DFT results

* shorted capacitor of wurtzite Al0.67Sc0.33N (0001) on Mo(110) and under W(110), 8 cation planes thick, ordered alloy with zigzag chains of the rarer cation, bcc Mo and bcc W strained to fit the film, abrupt single-domain model, polarized away from the top interface, at the interface that the polarization points toward: r²SCAN+rVV10 (remark: not checked against measurements) d(outermost film cations–first electrode plane) 2.58 angstrom, buckling of the interfacial electrode plane 0.38 angstrom, Bader charge per unit area of the electrode half nearer the interface -3.28 e/nm², Bader atomic charge averaged over the film's outermost N atoms -2.21 e, maximum vertical offset Δz of the film's N from its outermost cations (positive toward the electrode) -0.34 angstrom
* bare (111)-oriented platinum surface, ordered monolayer of the phosphonic acid C10H6F17O3P (R-PO(OH)2 → RPO3* + H2, R = 1H,1H,2H,2H-perfluorodecyl), Γ = 2.5 molecules nm⁻², 1/cell: optB88-vdW on rev-vdW-DF2 geometries (remark: this kind of calculation missed its lab check; such changes were mostly too negative; noisy by about 0.05 eV) ΔWF upon coating 0.44 eV
* Ta4N5 [#87], diffusion of interstitial Sn: DFT (r2SCAN) Bader charge on Sn at the saddle point 2.11 e, transition-state tin magnetic moment 0 μ_B, relaxation volume at the saddle point 18.7 Å3, shortest Sn–N separation in the transition-state geometry 2.11 angstrom
* Mo(CH2CHCH2)4(ads) on O-precovered Mo(110) with an O areal density of 9.1 × 10^14 cm⁻², slab cell with a surface area of 1.75 nm²: rev-vdW-DF2 (remark: this method missed its lab check on clean surfaces) adsorption energy ΔE_ads (exothermic negative) -1.39 eV
* niobium disilicide (NbSi2) [#180], Ga_{Nb}: DFT (r2SCAN) (remark: not checked against measurements) Ga impurity formation energy, referenced to bulk Ga and bulk Nb 4.48 eV
* SiHI2 on the Ni-terminated (100) surface of δ-Ni2Si (axes b < a < c) bearing 15.3 Si atoms per nm², slab cell with a surface area of 1.05 nm²: RPBE//rev-vdW-DF2 (remark: the same calculation in rev-vdW-DF2 missed its lab check on clean surfaces; an adsorbed state may be short-lived) ΔΔE_ads vs. clean surface (positive = weaker binding) 1.36 eV
* glassy HfO2, reaction Hf-O + H2S → Hf-SH + H-O of one molecule with one Hf-O bond, on average for 3 bonds taken as representative: r²SCAN+rVV10 (remark: this method missed its lab check on reaction energies; a learned potential made the glass; the search is unsure in glasses with a metal; many such bonds gave no path; at some sites the attacked bond doesn't fully break; at some sites it includes a lasting rearrangement of the glass) reaction energy ΔE referenced to the isolated molecule and the bare glass, negative if favorable 2.97 eV
* bixbyite indium oxide, Ga_{In}-Mo_{In} complex, charge +1, spin 1, on the In site with 6 O at a mean 2.18 Å and the In site with 6 O at a mean 2.19 Å, about C1 symmetry, nucleus: In with 6 O at 2.13 to 2.27 Å, 3.33 Å from the atom with the most spin: hybrid DFT (HSE06) (remark: the isotropic part lacks core polarization) isotropic hyperfine coupling constant a_iso for ¹¹⁵In 87.2 MHz, anisotropic ¹¹⁵In hyperfine interaction constant b (A∥ = a + 2b) 1.24 MHz
* wurtzite gallium nitride, Mn_{Ga}-v_{Ga} complex, charge +2, spin 5/2, about Cs symmetry, nucleus: Ga with 4 N at 1.93 to 1.94 Å, 4.53 Å from the atom with the most spin, mean of 2 alike: DD-PBE0 on HSE06 geometries (remark: a state with opposed spins is lower; the ground state is unsure; the isotropic part lacks core polarization) ⁶⁹Ga isotropic hyperfine coupling -20.6 MHz, ⁶⁹Ga anisotropic hyperfine parameter b (A∥ = a + 2b) -0.22 MHz
* amorphous oxide of Ga and Zn in the atomic ratio 2:1, O atom (bonded to 2 Ga and 1 Zn; 3.27 Å from the defect) at an O vacancy holding one H (charge -1; as H on metal; the missing O was bonded to 2 Ga and 1 Zn; nearest metals Zn at 1.8 Å, Ga at 1.8 Å, Ga at 2.4 Å, Ga at 3.0 Å and Ga at 3.2 Å): DFT (r2SCAN) (remark: such values missed their lab check; a learned potential made the glass; it may ionize in a larger cell; metals trap two of the electrons) ¹⁷O quadrupole coupling C_Q (eQV_zz/h) 4.19 MHz, asymmetry parameter η of the electric field gradient tensor 0.22
* Wulff-shaped particle of rock salt (Fm-3m) ZnO, Δμ_H2O = -1.5 eV (vs. the gas-phase H2O molecule, 0 K), using only bulk and surface energies: r²SCAN+rVV10 (remark: this method missed its lab check; rough under about 2 nm) equivalent sphere diameter below which it is more stable than the wurtzite (P63mc) phase (at that phase's density) 1.9 nm
* N(CH3)2 elimination from Al(N(CH3)2)3* to Al(N(CH3)2)2* + N(CH3)2* on Al-terminated RuAl(100) with an Cl precoverage of 5.0 per nm², slab cell with a surface area of 1.61 nm²: rev-vdW-DF2 (remark: this method missed its lab check on clean surfaces' barriers; the layer rearranges into a higher form than its reference, and a lower one may exist; any barrier to entering the layer is left out) transition-state level on the energy profile, with the gas-phase reactant as zero -1.94 eV